DFT-r2SCAN gives Lu7Te (Cmcm) a unscreened plasma energy of free electrons of 2.03 eV, a least unscreened plasma energy over polarisations of 1.23 eV, a lowest plasmon of 14.06 eV, a sunlight absorbed by an opaque piece of 48 %, a daylight through a 10 nm film of 28 % and a width of hyperbolic range of 0.00 eV.
DFT-r2SCAN gives Ti2CAs (R3m) a unscreened plasma energy of free electrons of 4.52 eV, a least unscreened plasma energy over polarisations of 4.32 eV, a lowest plasmon of 19.78 eV, a sunlight absorbed by an opaque piece of 47 %, a daylight through a 10 nm film of 26 % and a width of hyperbolic range of 0.00 eV.
DFT-r2SCAN gives PtCu4Ga (P-3m1) a unscreened plasma energy of free electrons of 7.28 eV, a least unscreened plasma energy over polarisations of 7.08 eV, a lowest plasmon of 14.25 eV, a plasmonic quality −ε1/ε2 at 633 nm of 1.2, a sunlight absorbed by an opaque piece of 28 % and a daylight through a 10 nm film of 40 %.
DFT-r2SCAN predicts that Ca5Pt3 (I4/mcm) has a unscreened plasma energy of free electrons of 2.66 eV, a least unscreened plasma energy over polarisations of 2.52 eV, a lowest plasmon of 8.09 eV, a plasmonic quality −ε1/ε2 at 633 nm of 0.56, a sunlight absorbed by an opaque piece of 45 % and a daylight through a 10 nm film of 41 %.
r2SCAN+rVV10 gives Cu2GeTe4 (I-42m) a unscreened plasma energy of free electrons of 3.62 eV, a least unscreened plasma energy over polarisations of 3.44 eV, a lowest plasmon of 16.41 eV, a sunlight absorbed by an opaque piece of 55 %, a daylight through a 10 nm film of 64 % and a width of hyperbolic range of 0.00 eV.
DFT-r2SCAN gives Ca2PdIn8 (P4/mmm) a unscreened plasma energy of free electrons of 5.47 eV, a least unscreened plasma energy over polarisations of 4.74 eV, a lowest plasmon of 11.51 eV, a plasmonic quality −ε1/ε2 at 633 nm of 1.1, a sunlight absorbed by an opaque piece of 23 % and a daylight through a 10 nm film of 20 %.
DFT-r2SCAN predicts that Sr4CuAu3 (Pmm2) has a unscreened plasma energy of free electrons of 4.02 eV, a least unscreened plasma energy over polarisations of 3.09 eV, a lowest plasmon of 7.38 eV, a plasmonic quality −ε1/ε2 at 633 nm of 0.54, a sunlight absorbed by an opaque piece of 41 % and a daylight through a 10 nm film of 48 %.
DFT-r2SCAN predicts that La2Au2SnSi (P3m1) has a unscreened plasma energy of free electrons of 1.80 eV, a least unscreened plasma energy over polarisations of 0.88 eV, a lowest plasmon of 12.69 eV, a sunlight absorbed by an opaque piece of 48 %, a daylight through a 10 nm film of 32 % and a width of hyperbolic range of 0.00 eV.
DFT-r2SCAN predicts that ScCr2B2 (I4/mmm) has a unscreened plasma energy of free electrons of 4.40 eV, a least unscreened plasma energy over polarisations of 3.39 eV, a lowest plasmon of 12.10 eV, a sunlight absorbed by an opaque piece of 42 %, a daylight through a 10 nm film of 14 % and a width of hyperbolic range of 0.00 eV.
DFT-r2SCAN predicts that L12-ordered CoPt3 has a unscreened plasma energy of free electrons of 6.50 eV, a plasmonic quality −ε1/ε2 at 633 nm of 0.33, a sunlight absorbed by an opaque piece of 29 %, a daylight through a 10 nm film of 14 % and a mean interband ε2 from 800 to 2500 nm of 49.
DFT-r2SCAN gives Au7Sb (C2/m) a unscreened plasma energy of free electrons of 6.01 eV, a least unscreened plasma energy over polarisations of 5.80 eV, a plasmonic quality −ε1/ε2 at 633 nm of 0.89, a sunlight absorbed by an opaque piece of 28 %, a daylight through a 10 nm film of 27 % and a width of hyperbolic range of 0.00 eV.
DFT-r2SCAN predicts that Zr6PtSi2 (P-62m) has a unscreened plasma energy of free electrons of 3.08 eV, a least unscreened plasma energy over polarisations of 2.14 eV, a lowest plasmon of 16.26 eV, a plasmonic quality −ε1/ε2 at 633 nm of 0.11, a sunlight absorbed by an opaque piece of 42 % and a daylight through a 10 nm film of 22 %.
DFT-r2SCAN predicts that Ni4GeSb (Cmcm) has a unscreened plasma energy of free electrons of 3.54 eV, a least unscreened plasma energy over polarisations of 2.98 eV, a lowest plasmon of 17.48 eV, a plasmonic quality −ε1/ε2 at 633 nm of 0.51, a sunlight absorbed by an opaque piece of 39 % and a daylight through a 10 nm film of 31 %.
DFT-r2SCAN predicts that Sr2CuAu3As4 (P-4m2) has a unscreened plasma energy of free electrons of 4.06 eV, a least unscreened plasma energy over polarisations of 2.69 eV, a lowest plasmon of 13.18 eV, a sunlight absorbed by an opaque piece of 51 %, a daylight through a 10 nm film of 34 % and a width of hyperbolic range of 0.00 eV.
DFT-r2SCAN predicts that Ti2Cu2Zn (Cmmm) has a unscreened plasma energy of free electrons of 4.73 eV, a least unscreened plasma energy over polarisations of 2.88 eV, a lowest plasmon of 14.39 eV, a plasmonic quality −ε1/ε2 at 633 nm of 0.31, a sunlight absorbed by an opaque piece of 39 % and a daylight through a 10 nm film of 23 %.
DFT-r2SCAN predicts that PtInTe (Pca21) has a unscreened plasma energy of free electrons of 3.86 eV, a least unscreened plasma energy over polarisations of 2.70 eV, a lowest plasmon of 14.46 eV, a sunlight absorbed by an opaque piece of 47 %, a daylight through a 10 nm film of 23 % and a width of hyperbolic range of 0.00 eV.
DFT-r2SCAN gives Ni3Te2 (R32) a unscreened plasma energy of free electrons of 3.60 eV, a least unscreened plasma energy over polarisations of 3.55 eV, a lowest plasmon of 19.07 eV, a plasmonic quality −ε1/ε2 at 633 nm of 0.39, a sunlight absorbed by an opaque piece of 40 % and a daylight through a 10 nm film of 31 %.
DFT-r2SCAN predicts that SrIn3 (P63/mmc) has a unscreened plasma energy of free electrons of 5.17 eV, a least unscreened plasma energy over polarisations of 4.59 eV, a lowest plasmon of 10.89 eV, a plasmonic quality −ε1/ε2 at 633 nm of 0.92, a sunlight absorbed by an opaque piece of 29 % and a daylight through a 10 nm film of 25 %.
DFT-r2SCAN predicts that TiTaRhIr (I-4m2) has a unscreened plasma energy of free electrons of 5.50 eV, a least unscreened plasma energy over polarisations of 5.21 eV, a lowest plasmon of 13.55 eV, a sunlight absorbed by an opaque piece of 41 %, a daylight through a 10 nm film of 15 % and a width of hyperbolic range of 0.00 eV.
DFT-r2SCAN gives BaPdPtSn (R3m) a unscreened plasma energy of free electrons of 5.46 eV, a least unscreened plasma energy over polarisations of 1.72 eV, a lowest plasmon of 9.93 eV, a plasmonic quality −ε1/ε2 at 633 nm of 0.23, a sunlight absorbed by an opaque piece of 42 % and a daylight through a 10 nm film of 47 %.
r2SCAN+rVV10 predicts that Ag2CuGeTe4 (I-4) has a unscreened plasma energy of free electrons of 2.80 eV, a lowest plasmon of 14.34 eV, a sunlight absorbed by an opaque piece of 68 %, a daylight through a 10 nm film of 63 %, a width of hyperbolic range of 0.00 eV and a mean interband ε2 from 800 to 2500 nm of 8.5.
DFT-r2SCAN gives Ti4MnRu3 (P4/mmm) a unscreened plasma energy of free electrons of 3.71 eV, a least unscreened plasma energy over polarisations of 2.56 eV, a lowest plasmon of 10.71 eV, a sunlight absorbed by an opaque piece of 43 %, a daylight through a 10 nm film of 14 % and a width of hyperbolic range of 0.00 eV.
r2SCAN+rVV10 gives Y4PtTeSe2 (P2/m) a unscreened plasma energy of free electrons of 2.77 eV, a least unscreened plasma energy over polarisations of 2.40 eV, a lowest plasmon of 15.33 eV, a sunlight absorbed by an opaque piece of 59 %, a daylight through a 10 nm film of 57 % and a width of hyperbolic range of 0.00 eV.
DFT-r2SCAN predicts that Ca3Ir2Si3 (Cmcm) has a unscreened plasma energy of free electrons of 3.29 eV, a least unscreened plasma energy over polarisations of 1.79 eV, a lowest plasmon of 14.94 eV, a sunlight absorbed by an opaque piece of 45 %, a daylight through a 10 nm film of 38 % and a width of hyperbolic range of 0.00 eV.
DFT-r2SCAN predicts that C54 TiSi2 (Fddd) has a unscreened plasma energy of free electrons of 5.32 eV, a least unscreened plasma energy over polarisations of 5.07 eV, a lowest plasmon of 19.50 eV, a sunlight absorbed by an opaque piece of 46 %, a daylight through a 10 nm film of 23 % and a width of hyperbolic range of 0.00 eV. In experiments on it, the plasma energy is 4.2 eV (optical).
r2SCAN+rVV10 gives Y5SiSe5 (C2/m) a unscreened plasma energy of free electrons of 2.90 eV, a least unscreened plasma energy over polarisations of 2.57 eV, a lowest plasmon of 1.08 eV, a width of clear window above plasmon of 0.26 eV, a sunlight absorbed by an opaque piece of 70 % and a daylight through a 10 nm film of 63 %.
DFT-r2SCAN gives Ta2VCr3 (R-3m) a unscreened plasma energy of free electrons of 4.47 eV, a least unscreened plasma energy over polarisations of 4.33 eV, a lowest plasmon of 11.40 eV, a sunlight absorbed by an opaque piece of 39 %, a daylight through a 10 nm film of 8 % and a width of hyperbolic range of 0.00 eV.
r2SCAN+rVV10 gives BaBi2Sb (C2/m) a unscreened plasma energy of free electrons of 4.50 eV, a least unscreened plasma energy over polarisations of 1.83 eV, a lowest plasmon of 11.49 eV, a plasmonic quality −ε1/ε2 at 633 nm of 0.18, a sunlight absorbed by an opaque piece of 43 % and a daylight through a 10 nm film of 24 %.
DFT-r2SCAN gives Ti6MoRh5 (Cmmm) a unscreened plasma energy of free electrons of 4.12 eV, a least unscreened plasma energy over polarisations of 3.73 eV, a lowest plasmon of 10.72 eV, a sunlight absorbed by an opaque piece of 42 %, a daylight through a 10 nm film of 16 % and a width of hyperbolic range of 0.00 eV.
DFT-r2SCAN predicts that Nb5Si2P (I4/mcm) has a unscreened plasma energy of free electrons of 4.65 eV, a least unscreened plasma energy over polarisations of 4.53 eV, a lowest plasmon of 20.58 eV, a plasmonic quality −ε1/ε2 at 633 nm of 0.03, a sunlight absorbed by an opaque piece of 39 % and a daylight through a 10 nm film of 25 %.
DFT-r2SCAN predicts that Hf4MoPd (P4/mmm) has a unscreened plasma energy of free electrons of 4.42 eV, a least unscreened plasma energy over polarisations of 3.54 eV, a lowest plasmon of 12.82 eV, a plasmonic quality −ε1/ε2 at 633 nm of 0.01, a sunlight absorbed by an opaque piece of 40 % and a daylight through a 10 nm film of 24 %.
DFT-r2SCAN gives Zr4CBi2N (P-3m1) a unscreened plasma energy of free electrons of 4.66 eV, a least unscreened plasma energy over polarisations of 3.40 eV, a lowest plasmon of 16.95 eV, a plasmonic quality −ε1/ε2 at 633 nm of 0.15, a sunlight absorbed by an opaque piece of 42 % and a daylight through a 10 nm film of 31 %.